First-principles data

unsupported 6-cation-layer (100) slab cleaved from ferroelectric o-ZrO2 (Pca21), polar axis c, 1×2 cell, bare, doped with 1 Ge for Zr per 51 Å² cell, dopants in the outermost cation layer; LDA on r2SCAN+rVV10 geometries (remark: not checked against measurements); Ge dissolution energy from rutile-phase GeO2, with monoclinic ZrO2 as by-product: -0.252 eV per Ge; ΔE_vac(doped) − ΔE_vac(undoped) with ΔE_vac taken as dopant-side face minus far face: -0.03 eV
unsupported 6-cation-layer (001) slab cleaved from ferroelectric o-Hf0.5Zr0.5O2 (Pca21), polar axis c, Hf and Zr in alternate planes, 1×2 cell, with 2 × (OH⁻ added on the positive face and H⁺ added on the negative face), doped with 1 Ge for Hf per 53 Å² cell, dopants in the middle layers; r2SCAN+rVV10 (remark: not checked against measurements); Ge dissolution energy from rutile-phase GeO2, with monoclinic HfO2 as by-product: 0.800 eV per Ge